Calculations on Fe<sub>3</sub>Co<sub>3</sub>Pd<sub>2</sub>Ni<sub>4</sub> intermetallic in Cm, No. 8 with SevenNet-l3i5 (machine-learned potential) yield a volume per atom of 11.6 A^3/atom.
With DFT (r2SCAN), we obtain for anhydrite (CaSO<sub>4</sub>) in Cmcm, No. 63 (+1.6% [100] uniaxial strain, lateral dimensions fixed) an energy relative to the unstrained structure of 0.928 meV atom⁻¹ and a uniaxial stress σ (positive in tension) of 2.057 GPa.
Calculations on YTlO3 in R32 (on the lattice of YInO3) with HSEsol yield a calculated bandgap energy of 2.39 eV.
Calculations on In<sub>2</sub>ScAlO<sub>6</sub> (indium scandium aluminum oxide) in P-6m2, No. 187 with DFT-PBE (remark: doubtful) yield a harmonic mean of the directional hole effective masses of 2.676 m₀.
Calculations on SrZrN2 in R-3m with PW91 yield a volume per atom of 14.6 A^3/atom.
With DFT-PBEsol, we obtain for ZrTiV<sub>2</sub>O<sub>8</sub> (zirconium titanium vanadium oxide) in C222, No. 21 a magnetic moment of 0.16 μB per atom.
Calculations on TiNbO4 in Cmmm (on the lattice of TiVO4) with DFT-PBEsol yield a ⟨d<sub>NN</sub>⟩ of 1.909 Å and a mean bond length between the Nb site and its 6 nearest neighbours of 1.970 Å.
With WC, we obtain for Li2O in Pn-3m a lowest optical-branch frequency at the BZ center (negative for an imaginary mode) of -26.25 cm⁻¹.